Simulation summary

2H-aluminum nitride, Hf_Al-O_N, charge -1, spin 1/2, about Cs symmetry, nucleus: Hf with 1 O at 2.08 Å and 4 N at 2.09 to 2.84 Å, part of the defect and with the most spin by r²SCAN on HSE06 geometries (remark: hardly checked against measurements for such a metal; the orbital term is left out, and may be large; the isotropic part lacks core polarization) -> A_iso(¹⁷⁷Hf) 25.2 MHz, ¹⁷⁷Hf anisotropic hyperfine parameter b (A∥ = a + 2b) -10.3 MHz
CH3CHOH adsorbed on Mo(110) precovered with 5.3 I per nm², 1.12 nm² cell by rev-vdW-DF2 (remark: the layer rearranges into a higher form than its reference, and a lower one may exist) -> shortest C–Mo bond length between adsorbate and surface 2.31 angstrom, shortest H–Mo bond length between adsorbate and surface 1.95 angstrom, shortest O–Mo bond length between adsorbate and surface 2.27 angstrom, maximum C-H bond length within the adsorbate 1.16 angstrom, d_C–C of the adsorbed species 1.53 angstrom, intra-adsorbate C–O bond length 1.51 angstrom
rutile (titanium dioxide), F_O-F_O, charge +1, spin 1/2, about C1 symmetry, nucleus: Ti with 6 O at 2.01 to 2.04 Å, with the most spin by HSE06 (remark: this charge is never the stable one) -> net unpaired spin inside the atomic Voronoi polyhedron 0.715 electrons, spin-up minus spin-down s occupation in the atom's PAW sphere 0.006 electrons, p contribution to the site's PAW-sphere spin magnetisation 0.006 electrons, d contribution to the site's PAW-sphere spin magnetisation 0.696 electrons
AlH3(N(CH3)3) adsorbed on Ir(111) precovered with 2.5 Me-amd per nm², 1.61 nm² cell, Me-amd: N,N'-dimethylacetamidinate by rev-vdW-DF2 (remark: it may split as it lands) -> adsorbate net charge from Bader charge analysis 1.26 e, adsorption-induced work function change -0.74 eV, top harmonic vibrational frequency of the adsorbed species 3050 cm-1
V_O defect in the interface region of Si4O5N2 on Si(001), 1.3 Å into the Si from interface 2, total charge +1, reaction: Si-H-Si → Si-Si + H on a nearby anion by HISS (remark: one path at one site in one model; not checked against measurements) -> forward reaction barrier 1.56 eV
zinc-blende GaAs (space group F-43m), K migration by the interstitial mechanism, path: the lowest for long-range travel, charge +1 by HSE06 (remark: the same calculation in r2SCAN missed its lab check) -> ΔV_m (> 0 if the migration barrier rises under compression) 3.1 Å³, lowest slope of migration energy vs. tensile biaxial strain in the (001) plane among hop orientations -50 meV/%, maximum ∂E_m/∂ε_biax over orientations, (001) plane, tensile strain positive 5 meV/%, min. dE_m/dε over orientations (uniaxial stress ∥ [110], tensile ε > 0) -97 meV/%, highest change in migration barrier per unit tensile strain over all orientations, uniaxial stress along [110] 53 meV/%
α-cristobalite SiO2(101) slab with 4.9 single Si–OH groups per square nanometer of surface, reaction O-SiH3* + AcOH → O-SiH2(OAc)* + H2 (co-reactant's ligand exchange; following O-H* + SiH3(NiPr2) → O-SiH3* + HNiPr2; the grafted Si is bonded to one O of the surface), 1.63 nm² cell by transition-state theory on RPBE//r²SCAN+rVV10 (remark: r2SCAN+rVV10 missed its lab check on barriers) -> decadic logarithm of the rate of passage over the barrier (s⁻¹ per empty site) starting from gas at 1 Torr and 100 °C -15.3, decadic logarithm of the rate of passage over the barrier (s⁻¹ per empty site) starting from gas at 1 Torr and 200 °C -12.2, decadic logarithm of the rate of passage over the barrier (s⁻¹ per empty site) starting from gas at 1 Torr and 300 °C -10.1, decadic logarithm of the rate of passage over the barrier (s⁻¹ per empty site) starting from gas at 1 Torr and 400 °C -8.7, log10 of the rate constant (s⁻¹) for reaction from the adsorbed state at 100 °C -6.2, log10 of the rate constant (s⁻¹) for reaction from the adsorbed state at 200 °C -2.5
tetragonal hafnium silicate (space group I41/amd, no. 141), Al_Si-H_i, charge 0 by r2SCAN -> Bader charge of one Hf atom 3.6 Å from the defect center 2.73 e, Bader charge of one Hf atom 3.8 Å from the defect center 2.73 e, Bader charge of one Hf atom 4.4 Å from the defect center 2.73 e, Bader charge of one O atom 4.9 Å from the defect center -1.47 e
bulk MnCl2 (space group R-3m), etch reaction MnCl2(s) + NMe3(g) → MnCl2(NMe3)(g) by ωB97M-V//r²SCAN+rVV10 (remark: only r2SCAN+rVV10 has a lab check's verdict) -> overall reaction energy per atom removed 1.22 eV
Ta(110) (clean surface), ordered monolayer of the alkyne C6H10 (R-C≡CH → RCC* + ½ H2, R = butyl) by rev-vdW-DF2 (remark: not checked against measurements; a small difference, which magnifies errors) -> grafting energy per additional molecule between grafting densities of 3.72 and 4.35 nm⁻² (negative = favourable) -4.4 eV, grafting energy per additional molecule between grafting densities of 4.35 and 5.21 nm⁻² (negative = favourable) -3.0 eV
In:CdS in the wurtzite (P6₃mc) phase at [In] = 1.2×10²¹ cm⁻³ (6.25% of the Cd sites), periodic array of neutral dopants, at the undoped r2SCAN+rVV10 lattice, no spin-orbit coupling by HSE06 on r²SCAN geometries (remark: not checked against measurements) -> Fermi level referenced to the CBM in the charged, jellium-compensated undoped cell with as many conduction electrons 1.424 eV
alpha-quartz germanium dioxide (space group P3121, no. 152), F_O-Si_Ge, charge +1, C1 symmetry, local vibrational mode: the highest of 9 by r2SCAN (remark: may lie within the host's longitudinal optical band) -> highest single-atom kinetic energy fraction of the mode among 3 O neighbors at 1.62 Å from the defect Si atom 0.29, proportion of the vibrational mode's kinetic energy localised on the silicon of the defect 0.24, kinetic energy distribution (KED) fraction for the 2nd most contributing of 3 O atoms located 1.62 Å from the defect Si 0.19, proportion of the vibrational mode's kinetic energy carried by an O neighbour 1.62 Å away from the Si of the defect (3rd greatest share of 3 such neighbours) 0.14, angle between the c axis and the displacement of the defect Si atom 14 °
amorphous In-Ga-Zn oxide (In:Ga:Zn = 1:3:2), O atom (bonded to 1 In, 1 Ga and 1 Zn; 3.10 Å from the defect) at interstitial H (charge -1; as H on metal; nearest metals Zn at 1.8 Å, In at 2.0 Å, Zn at 2.6 Å, Ga at 2.8 Å and Ga at 2.9 Å) by r2SCAN (remark: not checked against measurements; a learned potential made the glass; usually not the lowest form at this charge; without the cell's charged background, about 0.2 eV higher per unit of positive charge; with the core hole its sign may differ) -> initial-state chemical shift of the O 1s binding energy from its mean in the defect-free film -0.23 eV, O 1s binding energy shift in the initial-state approximation, relative to the same atom without the defect -0.24 eV
Al2Sc (space group Fd-3m), free-standing 0.46 nm diameter [110] nanowire, 5 atoms per repeat, as Al3Sc2 by RPBE on rescaled r²SCAN geometries (remark: not checked against measurements) -> E − E_bulk per atom (0 K, μ of excess atoms set to that of metallic Sc) 1.444 eV/atom, surface energy per nominal area at 0 K (excess atoms referenced to Sc metal) 1.45 J m⁻²
Ge(111) with a full top-site Cl termination (one Cl per top Ge atom) after adsorbing 3.2 Cl per nm², 1.25 nm² cell by r²SCAN+rVV10 (remark: a rebuilt layer, which a real surface needn't reach) -> avg. Bader partial charge, added Cl on 1 Ge -0.54 e, mean Cl-Ge bond length for added Cl bonded to 1 Ge 2.169 angstrom
wurtzite gallium nitride (space group P63mc, no. 186), Li_Ga-P_N, charge -1, spin 1/2, about C3v symmetry, nucleus: Ga with 4 N at 1.90 to 1.97 Å and 1 Li at 2.69 Å, 4.7 Å from the atom with the most spin, mean of 3 alike by HSE06 -> nuclear quadrupole coupling constant (NQCC) of gallium-69 -11.2 MHz, nuclear quadrupole coupling asymmetry η 0.16, net unpaired spin inside the atomic Voronoi polyhedron 0.004 electrons, p contribution to the site's PAW-sphere spin magnetisation 0.003 electrons, d contribution to the site's PAW-sphere spin magnetisation 0.002 electrons
amorphous In-Ga oxide (In:Ga = 2:1), In atom (bonded to 5 O; 3.82 Å from the defect) at interstitial H (charge +1; as a hydroxyl; nearest metals Ga at 2.6 Å, In at 2.7 Å, In at 2.8 Å, In at 2.8 Å and Ga at 3.1 Å) by HSE06 on r²SCAN geometries (remark: such values missed their lab check, which had only other elements; a learned potential made the glass) -> nuclear quadrupole interaction constant C_Q(¹¹⁵In) -368 MHz
zircon (ZrSiO4), P_Si, net spin 0 μB at charge +1 and 1 μB at charge 0 by HISS (remark: one charge is never the lowest (negative U); such values missed their lab check) -> structural relaxation energy of the q = +1 state from the atomic positions of the q = 0 state 0.96 eV, Huang-Rhys parameter for charge state +1, from the relaxed geometry of charge state 0 15, effective phonon frequency ħΩ for charge state +1 in the +1/0 configuration coordinate diagram 56 meV, structural relaxation energy of the q = 0 state from the atomic positions of the q = +1 state 0.90 eV, Huang-Rhys parameter for charge state 0, from the relaxed geometry of charge state +1 14, effective phonon frequency ħΩ for charge state 0 in the +1/0 configuration coordinate diagram 54 meV
V_Ge near the SiO2/Ge(001) interface, 7.7 Å into the Ge from interface 1, at a site bonded to 4 Ge by HSE06 (remark: one site in one model; one charge is only metastable; not converged with the cell's size; this method missed its lab check) -> vertical transition level relative to the Ge valence band maximum, q = +1 → 0 -0.21 eV, energy gained by relaxing the defect in charge state 0 from the geometry of charge state +1 0.11 eV, configuration-coordinate difference ΔQ between the +1 and 0 charge states 4.4 amu^½ Å
AlAs (F-43m) with 6.25% of the Al atoms replaced by Be (1.4×10²¹ cm⁻³), periodic array of neutral dopants, at the undoped r2SCAN lattice, no spin-orbit coupling by r2SCAN (remark: not checked against measurements) -> band velocity at E_F normalised to the undoped value after correction for band folding by the dopant array 1.01, Fermi-surface spectral weight of the unfolded band 93 %, contribution of beryllium orbitals to the band on the Fermi surface (FS) 2.2 %, host band weight on the substitution site before doping (at the Fermi surface) 1.1 %
amorphous InGaZnO4 of low density (5.53 g/cm³), In atom (bonded to 5 O; 3.81 Å from the defect) at an O vacancy with one H 4.3 Å away (charge +1; as H on metal; the missing O was bonded to 3 Ga and 1 Zn; the metals nearest to the vacant site are Ga at 2.1 Å, Zn at 2.2 Å, Ga at 2.4 Å, Ga at 2.5 Å and Ga at 3.1 Å) by r2SCAN (remark: such values missed their lab check, which had only other elements; a learned potential made the glass; the structure isn't a minimum in HSE06) -> nuclear quadrupole interaction constant C_Q(¹¹⁵In) 115 MHz, asymmetry parameter of the nuclear quadrupole interaction 0.80
the reaction O2* → 2 O* on Si-terminated tetragonal WSi2(112) precovered with 12.9 O per nm², 1.24 nm² cell by rev-vdW-DF2 (remark: not checked against measurements; the surface itself rearranges; the layer rearranges into a higher form than its reference, and a lower one may exist; it may split as it lands; may include a further rebuilding of the surface) -> Δ_rE for separately adsorbed species -4.22 eV
bare NiSi(010), in the setting Pnma, whose b is the shortest axis, C atom (bonded to 2 H and 2 C) of intact adsorbed CpH, coverage 0.89 per nm² by r²SCAN on r²SCAN+rVV10 geometries (remark: the thin slab distorts; the surface is metastable, as it has a lower form) -> ground-state q_Bader(C) 0.02 e, q_Bader(C) with the core hole (hole charge included) -1.05 e, screening electrons gained by the adsorbate with the core hole (Bader count, which overstates charge transfer) 0.50
hydroxylated hexagonal La2O3(0001), with 10.0 OH per nm², Al atom (in AlCl2; bonded to 2 Cl, and to 2 O of the surface) of the adsorbed product of the step O-H* + AlCl3 → O-AlCl2* + HCl, coverage 0.83 per nm² by r²SCAN on r²SCAN+rVV10 geometries (remark: one of several forms of this termination; the surface is metastable, as it has a lower form; the product may have lower forms) -> ground-state q_Bader(Al) 2.43 e
a-InGaZnO (In:Ga:Zn = 3:2:1), Ga atom (neighbours O at 1.91, 1.91, 1.92, 1.95 and 2.01 Å; nearest metal In at 3.08 Å), defect-free, quenched sample 5 by r2SCAN (remark: not checked against measurements; a learned potential made the glass) -> initial-state chemical shift of the Ga 1s binding energy from its mean in the defect-free film 0.12 eV
BP (F-43m) with C replacing 1.56% of the B atoms (6.7×10²⁰ cm⁻³), periodic array of neutral dopants, at the undoped r2SCAN lattice, no spin-orbit coupling by HSE06 on r²SCAN geometries (remark: this method missed its lab check) -> electron effective mass from the plasma frequency (undoped host, rigid bands, same n) 0.371 m_e, unscreened plasma energy of the undoped host in the rigid-band approximation at the same electron concentration 1.58 eV
elementary step SiF2N(CH3)2* → N(CH3)2* + SiF2* over Si/Ti-terminated C54-TiSi2(131) with lattice axes ordered a < b < c by harmonic transition-state theory on optB88-vdW//rev-vdW-DF2 (remark: the same calculation in rev-vdW-DF2 missed its lab check on barriers) -> log₁₀ of the forward rate constant k_f (s⁻¹) at 200 °C 8.2, log₁₀ of the forward rate constant k_f (s⁻¹) at 300 °C 9.1, log₁₀ of the forward rate constant k_f (s⁻¹) at 400 °C 9.8, base-10 logarithm of the per-site reverse rate constant in s⁻¹ at 300 °C and unit coverages 9.1
orthorhombic Al6Re (space group Cmcm, no. 63), N_i-V_Al, vacancy on the 8f Al site, in a hole beside the vacant site by RPBE (remark: not checked against measurements; only metastable, as the same atoms are lower as a pair) -> defect formation energy relative to the lowest-energy N site at the Al-rich limit where a native defect becomes spontaneous 1.71 eV, defect formation energy relative to the lowest-energy N site at the Re-rich limit where a native defect becomes spontaneous 1.13 eV, formation energy relative to the most stable N site, at the midpoint of the chemical potential range 1.34 eV
elementary step CH3CH2CH2* → CH3CH2CH* + H* on the Si-terminated ZrSi2(021) surface, axes c < a < b by rev-vdW-DF2 (remark: this method missed its lab check) -> activation barrier relative to the adsorbed reactant 1.03 eV
protolytic elimination of CH4 from Si(CH3)(OCH3)3 + CH3OH to form Si(OCH3)4 in the gas phase by transition-state theory with Eckart tunneling on r²SCAN-D4//ωB97X-D3(BJ) (remark: the same calculation in ωB97M-V missed its lab check on rates) -> log10 k at 100 °C (high-pressure limit, k in cm³ molecule⁻¹ s⁻¹) -35.9, log10 k at 200 °C (high-pressure limit, k in cm³ molecule⁻¹ s⁻¹) -31.7, log10 k at 300 °C (high-pressure limit, k in cm³ molecule⁻¹ s⁻¹) -28.8, log10 k at 400 °C (high-pressure limit, k in cm³ molecule⁻¹ s⁻¹) -26.8
RhSi (space group Pnma), Zr on Rh's site, rich limits set by the pure elements or spontaneous vacancies, ignoring other compounds by RPBE on r²SCAN geometries (remark: not checked against measurements; may not be converged with the cell's size) -> solution energy of Zr under Rh-rich conditions, relative to bulk Zr 1.54 eV, solution energy of Zr under Si-rich conditions, relative to bulk Zr -0.04 eV
the transition state of the gas-phase addition WO2Cl2 + HBr → WO(OH)BrCl2, singlet path by ωB97X-D3(BJ) -> distance between the H and Br atoms of the bond being broken 1.67 angstrom, bond order (Mayer) of the H–Br bond undergoing cleavage 0.54, interatomic distance R(W-Br) of the incipient bond 2.93 angstrom, Mayer bond order of the forming W-Br bond 0.41, interatomic distance R(H-O) of the incipient bond 1.26 angstrom, Mayer bond order of the forming H-O bond 0.38